Calculated properties

We ran r²SCAN+rVV10 on a single Mn adatom on Cu(111) (remark: this method missed its lab check on barriers) and found that its surface migration energy by the hopping mechanism, easiest direction is 0.029 eV.
When an isolated Ru adatom on Ta(110) whose top layer contains Ni at a fraction of 1/4 is calculated with RPBE (remark: not checked against measurements; the added element's arrangement is assumed), the surface migration energy by the hopping mechanism, easiest direction is 0.947 eV and the activation energy for adatom exchange with a surface atom is 0.258 eV.
We ran r²SCAN+rVV10 on an isolated Cu adatom on Ru(0001) whose top layer contains Ti at a fraction of 1/4 (remark: not checked against measurements; the added element's arrangement is assumed) and found that its surface migration energy by the hopping mechanism, easiest direction is 0.417 eV.
We ran rev-vdW-DF2 on a single Ti adatom on TiN(111), with a full layer of O in the places of the next N (remark: the same calculation in r2SCAN+rVV10 missed its lab check on barriers; an idealized termination) and found that its surface migration energy by the hopping mechanism, easiest direction is 1.376 eV.
We ran r²SCAN+rVV10 on one adsorbed Ni atom on an Ir(111) substrate (remark: this method missed its lab check on barriers; functionals disagree on its spin) and found that its surface migration energy by the hopping mechanism, easiest direction is 0.258 eV.
We ran RPBE on a single germanium adatom on the clean tantalum-terminated (0001) surface of θ-TaN (remark: the same calculation in r2SCAN+rVV10 missed its lab check on barriers) and found that its surface migration energy by the hopping mechanism, easiest direction is 0.316 eV.
When one Ir adatom on O/W(110) (θ_O = 0.5 ML, 2×1 order, O in threefold hollows) is calculated with r²SCAN+rVV10 (remark: this method missed its lab check on barriers), the surface migration energy by the hopping mechanism, easiest direction is 1.296 eV and the surface migration energy by the hopping mechanism, second easiest direction is 2.574 eV.
When a single C adatom on Ag(111) is calculated with RPBE (remark: the same calculation in r2SCAN+rVV10 missed its lab check on barriers), the surface migration energy by the hopping mechanism, easiest direction is 0.142 eV.
We ran r²SCAN+rVV10 on an isolated Cu adatom on H-passivated Si(111) with one H per top-layer Si atom (remark: this method missed its lab check on barriers; the adatom is metastable, as it's lower once it enters or rearranges the surface) and found that its surface migration energy by the hopping mechanism, easiest direction is 0.087 eV.
When an isolated Mo adatom on Co(0001) whose top layer contains Ge at a fraction of 1/4 is calculated with r²SCAN+rVV10 (remark: not checked against measurements; functionals disagree on its spin; the added element's arrangement is assumed), the surface migration energy by the hopping mechanism, easiest direction is 0.334 eV and the activation energy for adatom exchange with a surface atom is 0.504 eV.
When a single Mo adatom on Os(0001) is calculated with DFT (PBEsol) (remark: the same calculation in r2SCAN+rVV10 missed its lab check on barriers), the surface migration energy by the hopping mechanism, easiest direction is 0.618 eV.
When a single Mo adatom on a pseudomorphic Ag bilayer on Mo(110) is calculated with r²SCAN+rVV10 (remark: not checked against measurements; a lower route may have been missed; the added element's arrangement is assumed), the surface migration energy by the hopping mechanism, easiest direction is 0.245 eV and the activation energy for adatom exchange with a surface atom is 0.823 eV.
When a single Rh adatom on Rh(111) with Pb in a quarter of its top layer is calculated with r²SCAN+rVV10 (remark: not checked against measurements; the slab's magnetism may be an artefact; the added element's arrangement is assumed), the surface migration energy by the hopping mechanism, easiest direction is 0.578 eV and the activation energy for adatom exchange with a surface atom is 1.006 eV.